Computed values

Calculations on EuB8O11(OH)4 [P21, monoclinic] with DFT (r2SCAN) yield an other spins edge below the valence band top of 5.11 eV and an other spins edge above the conduction band bottom of 0.08 eV.
With r2SCAN+U, we obtain for CuCd(SeO3)2 [P21/c] an other spins edge below the valence band top of 0.04 eV and an other spins edge above the conduction band bottom of 2.11 eV.
Calculations on Fr2FeS2 [Ibam, orthorhombic] with r2SCAN+rVV10 yield an other spins edge below the valence band top of 0.50 eV and an other spins edge above the conduction band bottom of 0.35 eV.
With r2SCAN+U, we obtain for CsPuF5 [C2/c, monoclinic] an other spins edge below the valence band top of 1.93 eV and an other spins edge above the conduction band bottom of 0.99 eV.
With r2SCAN+U, we obtain for Na3TiP3O9N [P1, triclinic] an other spins edge below the valence band top of 2.47 eV and an other spins edge above the conduction band bottom of 0.63 eV.
Calculations on AgPuSnCl6 [P-31c] with r2SCAN+U yield an other spins edge below the valence band top of 0.17 eV and an other spins edge above the conduction band bottom of 1.35 eV.
With r2SCAN+U+rVV10, we obtain for (NH4)2CrF5·6H2O [P-3c1, trigonal] an other spins edge below the valence band top of 1.34 eV and an other spins edge above the conduction band bottom of 0.40 eV.
With r2SCAN+U+rVV10, we obtain for NiV2F12 [P-1] an other spins edge below the valence band top of 0.30 eV and an other spins edge above the conduction band bottom of 0.03 eV.
Calculations on SrPdNpO6 [P-31c, trigonal] with DFT (r2SCAN) yield an other spins edge below the valence band top of 0.15 eV and an other spins edge above the conduction band bottom of 0.05 eV.
Calculations on Mg3FeAl8Si10O36 [C2, monoclinic] with r2SCAN+U yield an other spins edge below the valence band top of 1.37 eV and an other spins edge above the conduction band bottom of 0.28 eV.
Calculations on Tl9GdSe6 [I4/m, tetragonal] with r2SCAN+rVV10 yield an other spins edge below the valence band top of 0.01 eV and an other spins edge above the conduction band bottom of 0.00 eV.
With r2SCAN+U+rVV10, we obtain for NiRh2F11 [Iba2, orthorhombic] an other spins edge below the valence band top of 0.41 eV and an other spins edge above the conduction band bottom of 1.90 eV.
With r2SCAN+U, we obtain for RbLi2CeI6 [R3, rhombohedral] an other spins edge below the valence band top of 0.42 eV and an other spins edge above the conduction band bottom of 0.88 eV.
Calculations on CsFePuCl6 [C2, monoclinic] with r2SCAN+U yield an other spins edge below the valence band top of 1.28 eV and an other spins edge above the conduction band bottom of 1.71 eV.
Calculations on EuF2 [Fm-3m, cubic] with DFT (r2SCAN) yield an other spins edge below the valence band top of 7.17 eV and an other spins edge above the conduction band bottom of 0.52 eV.
With DFT (r2SCAN), we obtain for Cs2NiFe(CN)6 [Fm-3m, cubic] an other spins edge below the valence band top of 0.02 eV and an other spins edge above the conduction band bottom of 1.50 eV.
Calculations on Co2P5O16 [P2/c, monoclinic] with r2SCAN+U yield an other spins edge below the valence band top of 0.02 eV and an other spins edge above the conduction band bottom of 2.42 eV.
Calculations on gillespite (BaFeSi4O10) with r2SCAN+U yield an other spins edge below the valence band top of 0.28 eV and an other spins edge above the conduction band bottom of 0.27 eV.
Calculations on Cs2UCl2F4 [C2/m, monoclinic] with r2SCAN+U yield an other spins edge below the valence band top of 2.33 eV and an other spins edge above the conduction band bottom of 0.58 eV.
Calculations on Ca2MnGeO6 [P21/c, monoclinic] with r2SCAN+U yield an other spins edge below the valence band top of 0.03 eV and an other spins edge above the conduction band bottom of 1.19 eV.
With r2SCAN+U, we obtain for BaFe(AsO4)2 [C2, monoclinic] an other spins edge below the valence band top of 0.03 eV and an other spins edge above the conduction band bottom of 3.27 eV.
With DFT (r2SCAN), we obtain for KEu(SO4)2·H2O [P21/c, monoclinic] an other spins edge below the valence band top of 0.14 eV and an other spins edge above the conduction band bottom of 3.95 eV.
With DFT (r2SCAN), we obtain for GdY3S6 [P21/m, monoclinic] an other spins edge below the valence band top of 0.00 eV and an other spins edge above the conduction band bottom of 0.18 eV.
Calculations on K3LiPu2S6 [C2/m] with r2SCAN+rVV10 yield an other spins edge below the valence band top of 0.81 eV and an other spins edge above the conduction band bottom of 1.30 eV.
With r2SCAN+U, we obtain for BiV5O10 [C2/m, monoclinic] an other spins edge below the valence band top of 0.22 eV and an other spins edge above the conduction band bottom of 1.03 eV.
Calculations on MnSc3Se6 [R-3] with DFT (r2SCAN) yield an other spins edge below the valence band top of 0.25 eV and an other spins edge above the conduction band bottom of 1.18 eV.
Calculations on EuH2 [Pnma] with DFT (r2SCAN) yield an other spins edge below the valence band top of 2.86 eV and an other spins edge above the conduction band bottom of 0.48 eV.
Calculations on CoFeCrO4 [Imma, orthorhombic] with r2SCAN+U yield an other spins edge below the valence band top of 0.08 eV and an other spins edge above the conduction band bottom of 0.57 eV.
With r2SCAN+rVV10, we obtain for C10H12Cl4CoN2 [P-1, triclinic] an other spins edge below the valence band top of 0.93 eV and an other spins edge above the conduction band bottom of 0.01 eV.
With r2SCAN+U, we obtain for CaInPuBr6 [P-31c] an other spins edge below the valence band top of 0.02 eV and an other spins edge above the conduction band bottom of 1.68 eV.
Calculations on La3U2O10 [P1, triclinic] with r2SCAN+U yield an other spins edge below the valence band top of 1.22 eV and an other spins edge above the conduction band bottom of 0.10 eV.
Calculations on BaMnV2O8 [C2/m, monoclinic] with r2SCAN+U yield an other spins edge below the valence band top of 0.00 eV and an other spins edge above the conduction band bottom of 0.37 eV.